First-principles data

crystal	system	functional	remark	result
OH/H-terminated Si(100)-(2×1) (one of each per dimer, all OH on the same side of the dimer row)	C atom (bonded to 3 H and O; one of 4 alike) of intact adsorbed Hf(OMe)4, areal coverage of 0.85 per square nanometer	PBEsol ΔSCF on r2SCAN+rVV10 geometries	not checked against measurements	Eb(C 1s) − Eb(1s of C bonded to 3 H and O in gaseous Hf(OMe)4) -1.17 eV
bare monoclinic ZrO2(-111)	C atom (in CHO2; bonded to H and 2 O) of reacted HCOOH (split into CHO2 (on Zr) and H (on O)), coverage 0.75 per nm²	r2SCAN ΔSCF on r2SCAN+rVV10 geometries	not checked against measurements; other products may be lower; less sure, as electrons probably drifted into a level that the hole pulls down	ΔEb(C 1s) relative to the C site with bonds to H and 2 O in an isolated HCOOH molecule -1.78 eV; final-state (screening) part of the C 1s shift (relative to C bonded to H and 2 O in gaseous HCOOH) -2.22 eV
amorphous SiO2 with 4.1 Si-CH3 per nm²	C atom (in C2H6In; bonded to 3 H and In; one of 2 alike) of reacted InMe3 (split into C2H6In (on O) and CH3 (on Si)), coverage 0.69 per nm²	PBEsol ΔSCF on r2SCAN+rVV10 geometries	not checked against measurements; one small patch, and a learned potential made the glass; other products may be lower	C 1s core-level shift (CLS) referenced to C with 3 H and one In as bonded neighbors in the free TMIn molecule -0.20 eV
Ru(0001), with a quarter layer of O in hcp hollows (2×2)	C atom (bonded to H, 2 C and Ru; one of 7 alike) of intact adsorbed Ru(EtCp)2, coverage 0.99 per nm²	RPBE ΔSCF on r2SCAN+rVV10 geometries	not checked against measurements; the hole is probably overscreened in this small cell	C 1s core-level shift (CLS), vacuum-aligned by adding the adsorbate-free surface's work function, referenced to C bonded to H, 2 C and Ru in an isolated Ru(EtCp)2 molecule (heavy-neighbour distances 1.43, 1.43 and 2.18 Å) -0.04 eV
bare m-HfO₂(1̄11) surface	C atom (bonded to 2 H, C and Zn, and to Hf of the surface) of intact adsorbed ZnEt2, areal coverage of 0.76 per square nanometer	r2SCAN ΔSCF on r2SCAN+rVV10 geometries	not checked against measurements	core-level C 1s binding-energy shift (relative to C bonded to 2 H, C and Zn in gaseous ZnEt2) -0.79 eV; initial-state part of the C 1s shift (relative to C bonded to 2 H, C and Zn in gaseous ZnEt2) 0.49 eV; final-state (screening) part of the C 1s shift (relative to C bonded to 2 H, C and Zn in gaseous ZnEt2) -1.28 eV
p(2×2)-O/Ir(111) (0.25 ML, fcc hollow)	C atom (bonded to 2 H and 2 C; one of 2 alike) of intact adsorbed (1,3-cyclohexadiene)(methylcyclopentadienyl)iridium, areal coverage of 0.98 per square nanometer	RPBE ΔSCF on r2SCAN+rVV10 geometries	not checked against measurements; the hole is probably overscreened in this small cell	core-level C 1s binding-energy shift (relative to C bonded to 2 H and 2 C in gaseous Ir(MeCp)(chd), after adding the adsorbate-free surface's work function) 0.20 eV
(111)-oriented CoSi₂ with a bare surface ending in the atomic planes Si, Co, Si	C atom (bonded to H and C, and to Si and Co of the surface; one of 2 alike) of intact adsorbed C2H2, areal coverage of 0.91 per square nanometer	RPBE ΔSCF on r2SCAN+rVV10 geometries	not checked against measurements	vacuum-referenced C 1s binding-energy shift ΔEb (adsorbate-free work function φ added) from C attached to H and C in gaseous C₂H₂ -2.85 eV
pristine surface of amorphous InGaZnO₄	C atom (bonded to H, N and C; one of 2 alike) of intact adsorbed pyridine, areal coverage of 0.86 per square nanometer	r2SCAN ΔSCF on r2SCAN+rVV10 geometries	not checked against measurements; one small patch, and a learned potential made the glass	core-level C 1s binding-energy shift (relative to C bonded to H, N and C in gaseous pyridine) 0.54 eV; initial-state part of the C 1s shift (relative to C bonded to H, N and C in gaseous pyridine) 1.77 eV; final-state (screening) part of the C 1s shift (relative to C bonded to H, N and C in gaseous pyridine) -1.23 eV
NH₂- and NH-covered beta-phase Si₃N₄(0001) (6.0 and 6.0 per nm², respectively)	C atom (bonded to 3 H and N; one of 6 alike) of intact adsorbed Al(NMe2)3, areal coverage of 0.67 per square nanometer	r2SCAN ΔSCF on r2SCAN+rVV10 geometries	not checked against measurements	ΔEB(C 1s) relative to C bonded to 3 H and N in Al(NMe2)3(g) -2.06 eV; initial-state part of the C 1s shift (relative to C bonded to 3 H and N in gaseous Al(NMe2)3) -1.14 eV; final-state (screening) part of the C 1s shift (relative to C bonded to 3 H and N in gaseous Al(NMe2)3) -0.92 eV
diamond (C)	Se substitutional, charge 0, atom: C with 4 C at 1.53 to 1.55 Å, 2.7 Å from the defect	HSE06 ΔSCF on r2SCAN geometries	such values missed their lab check	C 1s core-level shift (CLS) referenced to the ideal bulk crystal 0.30 eV
clean RuAl(110) surface	C atom (in C2H6Al; bonded to 3 H and Al, and to Ru of the surface) of reacted AlHMe2 (split into C2H6Al (on Ru) and H (on Ru)), areal coverage of 1.00 per square nanometer	r2SCAN ΔSCF on r2SCAN+rVV10 geometries	not checked against measurements; other products may be lower	core-level C 1s binding-energy shift (relative to C bonded to 3 H and Al in gaseous AlHMe2, after adding the adsorbate-free surface's work function) -1.39 eV; initial-state part of the C 1s shift (relative to C bonded to 3 H and Al in gaseous AlHMe2, after adding the adsorbate-free surface's work function) 1.55 eV; final-state (screening) part of the C 1s shift (relative to C bonded to 3 H and Al in gaseous AlHMe2, after adding the adsorbate-free surface's work function) -2.94 eV
Mo(110) surface with a 1/2 ML (2×1) oxygen overlayer in threefold sites	C atom (in C4H10Al; bonded to 3 H and C; one of 2 alike) of reacted AlEt3 (split into C4H10Al (on O) and C2H5 (on Mo)), areal coverage of 0.89 per square nanometer	RPBE ΔSCF on r2SCAN+rVV10 geometries	not checked against measurements; other products may be lower	core-level C 1s binding-energy shift (relative to C bonded to 3 H and C in gaseous AlEt3, after adding the adsorbate-free surface's work function) -1.11 eV
clean TiN(100) surface	C atom (bonded to 2 H, C and I) of intact adsorbed EtI, areal coverage of 0.86 per square nanometer	PBEsol ΔSCF on r2SCAN+rVV10 geometries	not checked against measurements	core-level C 1s binding-energy shift (relative to C bonded to 2 H, C and I in gaseous EtI, after adding the adsorbate-free surface's work function) -3.56 eV
pristine (0001) facet of α-phase Al₂O₃	C atom (bonded to 3 H and N; one of 4 alike) of intact adsorbed Hf(NEtMe)4, areal coverage of 0.73 per square nanometer	PBEsol ΔSCF on r2SCAN+rVV10 geometries	not checked against measurements	EB(C 1s) − EB(C 1s of C bonded to 3 H and one N in gaseous TEMAH) -0.38 eV
bare NiSi(010), in the setting Pnma, whose b is the shortest axis	C atom (bonded to O and Mo, and to Si and Ni of the surface) of intact adsorbed Mo(CO)6, coverage 0.89 per nm²	PBEsol ΔSCF on r2SCAN+rVV10 geometries	not checked against measurements; the thin slab distorts; the surface is metastable, as it has a lower form; at best metastable, as a reacted form is lower; a bond of the surface opens	C 1s core-level shift (work function of the adsorbate-free surface added) with respect to C bound to O and Mo in gaseous molybdenum hexacarbonyl -4.33 eV
nitrided SiO2 on the polar faces of 4H-SiC	C atom (bonded to 4 Si at 1.82 to 2.01 Å; 1.8 Å from the defect's centre; 1.2 Å into the 4H-SiC from the interface at the Si face (0001) of 4H-SiC) at a Si dangling bond (backed by three C) (charge +1; 1.1 Å into the 4H-SiC from the interface at the Si face (0001) of 4H-SiC) in a stack	HSE06 ΔSCF	atoms' shifts narrowly missed their lab check; one small model of the interface	C 1s core-level shift (CLS) referenced to the average binding energy inside the 4H-SiC with the defect absent 1.27 eV